Calculated properties

When KZnBr3·2H2O (P21/c) is calculated with DFT-r2SCAN (remark: without LO-TO splitting), the highest phonon wavenumber at q = 0 (without LO–TO splitting) is 3740 cm⁻¹.
When InPTe4 (P-42c, No. 112) is calculated with r2SCAN+rVV10 (remark: has imaginary modes; without LO-TO splitting), the highest phonon wavenumber at q = 0 (without LO–TO splitting) is 344 cm⁻¹.
When monoclinic terbium oxide hydroxide is calculated with DFT-r2SCAN (remark: without LO-TO splitting), the highest phonon wavenumber at q = 0 (without LO–TO splitting) is 3808 cm⁻¹.
When Au3InTiTe4 (P-43m, No. 215) is calculated with r2SCAN+rVV10 (remark: without LO-TO splitting), the highest phonon wavenumber at q = 0 (without LO–TO splitting) is 262 cm⁻¹.